First-principles data

Calculations on WPt2Ni intermetallic [No. 139] with SevenNet-l3i5 (machine-learned potential) yield a G_Hill of 87.14 GPa, an aggregate Young's modulus Y (VRH) of 235.9 GPa, an elastic modulus C11 of 322.6 GPa, an elastic modulus C12 of 242.4 GPa, an elastic modulus C13 of 221.7 GPa and an elastic modulus C33 of 405.5 GPa. Calculations on TiTaWGa intermetallic [No. 216] with PBEsol yield a G_Hill of 55.17 GPa, an aggregate Young's modulus Y (VRH) of 151.3 GPa, an elastic modulus C11 of 227.7 GPa, an elastic modulus C12 of 178.6 GPa, an elastic modulus C44 of 94.08 GPa and a Hill-averaged Poisson ratio of 0.371. With PET-OMat-S (machine-learned potential), we obtain for Ba2Ca2InGa3Al4 [No. 107] a G_Hill of 19.35 GPa, an aggregate Young's modulus Y (VRH) of 47.54 GPa, an elastic modulus C11 of 68.62 GPa, an elastic modulus C12 of 10.00 GPa, an elastic modulus C13 of 19.45 GPa and an elastic modulus C33 of 35.60 GPa. Calculations on the aluminum niobium oxide AlNbO4 [No. 13] with PBEsol yield a G_Hill of 90.67 GPa, an aggregate Young's modulus Y (VRH) of 237.7 GPa, an ω_max(Γ) of the simulation cell of 828.4 cm^-1, a Hill-averaged Poisson ratio of 0.311, a speed of sound (longitudinal, polycrystalline) of 8.064 km s⁻¹ and an aggregate shear-wave velocity V_S of 4.225 km s⁻¹.